Within HSE06, the AgZnGa (112̄0) surface in P3m1 (4.4 Å slab) is found to have an electronic DOS in a window of about ±0.2 eV centered on the Fermi energy of 0.260 states/eV per atom.
Within MACE-MPA-0 (machine-learned potential), ZrTi₂Pt₉ in P3̄m1 is found to have a polycrystalline transverse sound velocity of 2.468 km/s and a ΘD (elastic) of 327.9 K.
Within SevenNet-l3i5 (machine-learned potential), CsNa₂H₃ in Immm is found to have a bulk modulus K of 19 GPa.
the W₅Mo (1 0 0) surface in C2/m (18.9 Å slab) was studied in r2SCAN, where its average nearest-neighbor distance ⟨dNN⟩ equals 2.701 Å, its z_max − z_min of the slab's atomic positions equals 17.18 Å and its closest atom–atom distance equals 2.592 Å.
Within MACE-MPA-0 (machine-learned potential), NiCu₂AgAl in Pm is found to have an enthalpy of formation of 0.08 eV/atom.
Within HSE12, Cu3Au-type Pt₃In is found to have an electronic DOS in a window of about ±0.4 eV centered on the Fermi energy of 0.516 states/eV per atom.
Within LDA, CoPdSi in P4/nmm is found to have an electronic DOS in a window of about ±0.4 eV centered on the Fermi energy of 0.852 states/eV per atom.
the Co₃PtNi₂ (112̄0) surface in P3m1 (7.7 Å slab) was studied in HSE06, where its largest on-site spin moment equals 2.320 Bohr magnetons.
Ag incorporated on the Te sublattice (site 3 of 3) in α-arsenic(III) telluride in C2/m (1/18 substitution) was studied in HSE06, where its calculated widest DOS gap near the Fermi level EF equals 0.265 eV and its calculated HOMO-LUMO gap equals 0.000 eV. Experimentally, undoped As2Te3 (monoclinic, C2/m) has a band gap of 1.0 eV (0 K).
BaAu2SnSb in I-4m2 was studied in PET-OMAD-S (machine-learned potential), where its bulk modulus K equals 67 GPa.
Zr incorporated on the Sb sublattice (3-fold site) in stibnite (antimony(III) sulfide) (1/16 substitution) was studied in optB86b-vdW, where its calculated widest DOS gap near the Fermi level EF equals 0.970 eV and its calculated HOMO-LUMO gap equals 0.000 eV. In the lab, undoped Sb2S3 (Pnma) shows a band gap of 1.62 eV.
In4Sn5 in I4/mmm was studied in PBEsol (remark: doubtful), where its electronic DOS in a window of about ±0.4 eV centered on the Fermi energy equals 0.464 states/eV per atom.
A neutral Sn vacancy (next to 6 Se) in PbSnSSe in R3m (32 atoms/cell) was studied in PBEsol, where its average outward displacement of the defect's nearest neighbors equals 0.015 Å and its largest displacement magnitude among host-lattice atoms equals 0.117 Å.
Within SevenNet-0 (machine-learned potential), a neutral Nb antisite on the W site in Nb₂WCrC₂ in P4mm (relative to the pure elements, supercell of 24 atoms) is found to have an E_f of 0.20 eV.
Within r2SCAN+rVV10, the VCr₈ (1 0 0) surface in I4/mmm (4.2 Å slab) (remark: doubtful: the cells may be in different spin or electronic states, so their differences needn't come from the stated change) is found to have an electronic DOS in a window of about ±0.2 eV centered on the Fermi energy of 0.757 states/eV per atom.
Within PBE0, a neutral Zn interstitial in Zn₆SSe₂Te₃ in P3m1 (36 atoms/cell) is found to have a calculated widest DOS gap near the Fermi level EF of 2.179 eV and a calculated HOMO-LUMO gap of 2.179 eV.